tetragonal GaAlZnSe4 (space group I-4) | PET-MAD-S 1.6 (machine-learned potential) | formation energy -0.89 eV per atom
hexagonal BP (space group P63/mmc) | rev-vdW-DF2 (remark: doubtful) | elastic constant C44 7.79 GPa | Poisson's ratio (Hill average) 0.227; vs lab value: BP (F-43m): Poisson's ratio 0.19